Formula; Space group; Functional; Density [g/cc]; E_hull (compound itself excluded from the hull) [meV per atom]; Cohesive energy [eV/atom]
Ti2SnS5 (titanium tin sulfide); #11; r²SCAN+rVV10; 3.51; 37; 4.81